{"formula": "CuNbO₃", "sg": "P2₁/c, No. 14", "case": "(001)-plane biaxial strain: +2%, cell clamped out of plane", "xc": "HLE16", "median optical excitation energy [eV]": 3.777}
{"formula": "Rn", "sg": "Fm3̄m, No. 225", "xc": "r2SCAN+D3(BJ)", "median optical excitation energy [eV]": 9.749}